transition-state theory on r2SCAN+rVV10 run on amorphous SiO2 surface bearing 4.1 OH groups per nm², tetrakis(tert-butoxo)hafnium adsorbed on a full inhibitor layer of acetic acid (bound by AcOH + OH* → C2H3O2* + H2O; 3.4 per nm²), 1.45 nm² cell (remark: not checked against measurements; one patch of a glass that a learned potential made; the slab has a lower form; with estimated vibrations) finished: Arrhenius activation energy of molecular desorption (250 °C) = 1.18 eV, log10 of the prefactor of molecular desorption in s⁻¹ (250 °C) = 22.8, log10 of the rate constant of molecular desorption in s⁻¹ (150 °C) = 8.8, log10 of the rate constant of molecular desorption in s⁻¹ (250 °C) = 11.5
transition-state theory on r2SCAN+rVV10 run on clean (110) facet of W, bis(diethylamino)silane adsorbed on a full inhibitor layer of butanethiol (bound by BuSH → C4H9* + S* + ½ H2; 2.7 per nm²), less one molecule per cell,, 1.48 nm² cell (remark: not checked against measurements; with estimated vibrations) finished: Arrhenius activation energy of molecular desorption (250 °C) = 3.12 eV, log10 of the prefactor of molecular desorption in s⁻¹ (250 °C) = 20.5, log10 of the rate constant of molecular desorption in s⁻¹ (150 °C) = -16.7, log10 of the rate constant of molecular desorption in s⁻¹ (250 °C) = -9.6, log10 of the rate constant of molecular desorption in s⁻¹ (350 °C) = -4.8
transition-state theory on ωB97M-V//r2SCAN+rVV10 run on amorphous Si3N4 with F and NH surface densities of 4.3 and 4.3 nm⁻², respectively, HfCl4 adsorbed, 1.16 nm² cell (remark: not checked against measurements; one patch of a glass that a learned potential made; the slab has a lower form) finished: Arrhenius activation energy of molecular desorption (250 °C) = 0.96 eV, log10 of the rate constant of molecular desorption in s⁻¹ (150 °C) = 5.3, log10 of the rate constant of molecular desorption in s⁻¹ (250 °C) = 7.5, log10 of the rate constant of molecular desorption in s⁻¹ (350 °C) = 9.0, log10 of the rate constant of molecular desorption in s⁻¹ (450 °C) = 10.0
transition-state theory on rev-vdW-DF2//r2SCAN+rVV10 run on amorphous Al2O3 surface bearing 7.2 OH groups per nm², (3-aminopropyl)triethoxysilane adsorbed, 1.11 nm² cell (remark: not checked against measurements; crowded by its periodic images; one patch of a glass that a learned potential made; the slab has a lower form) finished: Arrhenius activation energy of molecular desorption (250 °C) = 1.94 eV, log10 of the rate constant of molecular desorption in s⁻¹ (150 °C) = -1.9, log10 of the rate constant of molecular desorption in s⁻¹ (250 °C) = 2.6, log10 of the rate constant of molecular desorption in s⁻¹ (350 °C) = 5.6, log10 of the rate constant of molecular desorption in s⁻¹ (450 °C) = 7.7
transition-state theory on rev-vdW-DF2//r2SCAN+rVV10 run on clean (0001) facet of Ru, RuO4 adsorbed on a full inhibitor layer of bis(dimethylamino)dimethylsilane (bound by SiMe2(NMe2)2 → SiC6H17N2* + ½ H2; 1.9 per nm²), less one molecule per cell,, 1.57 nm² cell (remark: not checked against measurements; with estimated vibrations) finished: Arrhenius activation energy of molecular desorption (250 °C) = 4.30 eV, log10 of the rate constant of molecular desorption in s⁻¹ (150 °C) = -33.6, log10 of the rate constant of molecular desorption in s⁻¹ (250 °C) = -23.7, log10 of the rate constant of molecular desorption in s⁻¹ (350 °C) = -17.1